First-principles data

## AlGaBaO4 in C2
r2SCAN meta-GGA results
phonon contribution to the Helmholtz free energy (T = 50 K): 69 meV/atom
phonon contribution to the Helmholtz free energy (T = 100 K): 66 meV/atom
phonon contribution to the Helmholtz free energy (T = 200 K): 54 meV/atom
phonon contribution to the Helmholtz free energy (T = 298 K): 35 meV/atom
phonon contribution to the Helmholtz free energy (T = 600 K): -60 meV/atom
phonon contribution to the Helmholtz free energy (T = 1000 K): -240 meV/atom

## Ag2SrO2 in I41/amd, p-type carriers
r2SCAN + SOC results
S (300 K, doping 1e+18 cm⁻³): 602 μV K⁻¹
S (300 K, doping 1e+19 cm⁻³): 404 μV K⁻¹
S (300 K, doping 1e+20 cm⁻³): 216 μV K⁻¹
S (300 K, doping 1e+21 cm⁻³): 73 μV K⁻¹

## Cr2BaK2O8 in R-3m
r2SCAN meta-GGA results
distance between the nearest chromium and oxygen atoms: 1.64 angstrom
distance between the nearest barium and oxygen atoms: 2.73 angstrom
distance between the nearest potassium and oxygen atoms: 2.78 angstrom

## ordered CdTe0.25S0.75 in R3m, electrons in the conduction band
r2SCAN + SOC results
remark: The undoped crystal's own electrons and holes change the coefficient by 10 μV/K or more up to 10¹⁸ per cm³ at 300 K, up to 10¹⁹ at 600 K and up to 10¹⁹ at 900 K, and the second set's often at heavier doping and lower temperature too. Those values hang on the gap, and on giving electrons and holes the same relaxation time. r2SCAN usually makes a gap too narrow. HSE06 gives these bands a gap of 0.37 eV
S (900 K, doping 1e+18 cm⁻³): -60 μV K⁻¹
S (900 K, doping 1e+19 cm⁻³): -90 μV K⁻¹
S (900 K, doping 1e+20 cm⁻³): -77 μV K⁻¹

## SrBr2·6H2O in P321
r2SCAN and r2SCAN+rVV10 results
clamped-ion dielectric permittivity ε(∞): 2.50
ε_ionic: 3.86
n: 1.58
birefringence δ: 0.047
normal-incidence reflectivity from ε_∞: 0.051
electronic dipole polarizability: 18.6 Å³ per formula unit
lab value: refractive index = 1.535 (at 589 nm, least principal value)

## Cs4KLiGa2F12 in R-3m, electrons
HSE06 + SOC results
S (900 K, doping 1e+18 cm⁻³): -541 μV K⁻¹
S (900 K, doping 1e+19 cm⁻³): -344 μV K⁻¹
S (900 K, doping 1e+20 cm⁻³): -161 μV K⁻¹

## ThCuTlSe3 in Cmcm
r2SCAN+rVV10 and r2SCAN results
strongest infrared line wavenumber: 142 cm^-1
absolute infrared intensity of the most intense band: 313 km/mol
sum of IR intensities: 1207 km/mol
ω_LO,max: 223 cm^-1

## NiNb4P in P4/mcc
r2SCAN meta-GGA results
average Nb vibrational frequency ω_av: 171 cm^-1
average Ni vibrational frequency ω_av: 229 cm^-1
average P vibrational frequency ω_av: 315 cm^-1